Computed values

[PBEsol on HSE06 geometries] wurtzite AlN, nearest-neighbor Ga(Al)–Li(Al) pair, charge -1, spin 1/2, about Cs symmetry, nucleus: N with 3 Al at 1.82 to 1.84 Å and 1 Li at 1.95 Å, 3.36 Å from the atom with the most spin: a_iso(¹⁴N) = 1.44 MHz, axial part b of the ¹⁴N hyperfine interaction (A∥ = a_iso + 2b) = 2.10 MHz, ¹⁴N nuclear quadrupole coupling constant = -0.50 MHz, integrated spin magnetization in the atom's Voronoi volume = 0.043 electrons
[HSE06] diamond-cubic Ge (Fd3̄m), nearest-neighbor C(Ge)–N(Ge) pair, at the measured lattice, charge 0, spin 1/2, about C3v symmetry, nucleus: N with 3 Ge at 1.94 to 1.95 Å, part of the defect, 3.61 Å from the atom with the most spin: a_iso(¹⁴N) = 3.91 MHz, axial part b of the ¹⁴N hyperfine interaction (A∥ = a_iso + 2b) = 0.31 MHz, ¹⁴N nuclear quadrupole coupling constant = -4.71 MHz, asymmetry parameter of the electric-field-gradient (EFG) tensor = 0.00, integrated spin magnetization in the atom's Voronoi volume = 0.009 electrons, local s-channel spin population (PAW-sphere projection) = 0.001 electrons
[PBEsol on HSE06 geometries] h-BN (P6₃/mmc), nearest-neighbor Al(B)–Si(B) pair, at the measured lattice, charge 0, spin 1/2, about C1 symmetry, nucleus: N with 1 B at 1.41 Å, 1 Si at 1.68 Å and 1 Al at 1.75 Å, 1.68 Å from the atom with the most spin: a_iso(¹⁴N) = 13.3 MHz, axial part b of the ¹⁴N hyperfine interaction (A∥ = a_iso + 2b) = 4.79 MHz, ¹⁴N nuclear quadrupole coupling constant = -2.00 MHz, integrated spin magnetization in the atom's Voronoi volume = 0.090 electrons
[DD-PBE0 on HSE06 geometries] sinoite (Si₂N₂O), nearest-neighbor B(Si)–N(O) pair, charge 0, spin 1, about C1 symmetry, nucleus: N with 1 B at 1.56 Å and 2 Si at 1.73 Å, 2.45 Å from the atom with the most spin: a_iso(¹⁴N) = 8.53 MHz, axial part b of the ¹⁴N hyperfine interaction (A∥ = a_iso + 2b) = 3.02 MHz, ¹⁴N nuclear quadrupole coupling constant = -2.11 MHz, integrated spin magnetization in the atom's Voronoi volume = 0.106 electrons